Crystal  Theory  Splitting of the top two valence bands [eV]
calcium ferrite-type MgAl2O4  r2SCAN  0.00